Simulation summary

At the DFT (r2SCAN) level, tetragonal IrIn6 (P4/mmm) shows a width of hyperbolic range of 0.00 eV and a mean interband ε2 from 800 to 2500 nm of 71.
According to DFT (r2SCAN), tetragonal ordered CaNi2Sn0.5Ge1.5 (P-4m2) has a width of hyperbolic range of 0.00 eV and a mean interband ε2 from 800 to 2500 nm of 39.
At the DFT (r2SCAN) level, orthorhombic Ca2GeN (Cmcm) shows a width of hyperbolic range of 2.15 eV and a mean interband ε2 from 800 to 2500 nm of 7.2.
At the DFT (r2SCAN) level, Mg2HfPd2 (Cmmm) shows a width of hyperbolic range of 0.00 eV and a mean interband ε2 from 800 to 2500 nm of 28.
According to DFT (r2SCAN), hexagonal Zr6AlTe2 (P-62m) has a width of hyperbolic range of 0.00 eV and a mean interband ε2 from 800 to 2500 nm of 39.
At the DFT (r2SCAN) level, monoclinic YSc3Ni2 (C2/m) shows a width of hyperbolic range of 0.00 eV and a mean interband ε2 from 800 to 2500 nm of 37.
At the DFT (r2SCAN) level, Mg4Al3 (P63/m) shows a width of hyperbolic range of 0.00 eV and a mean interband ε2 from 800 to 2500 nm of 80.
At the DFT (r2SCAN) level, orthorhombic Ca3Zn8Ga3 (Immm) shows a width of hyperbolic range of 0.00 eV and a mean interband ε2 from 800 to 2500 nm of 59.